Within HISS, rhombohedral Br1 I1 Pb1 (space group R-3m, no. 166) is found to have a computed bandgap of 3.02 eV.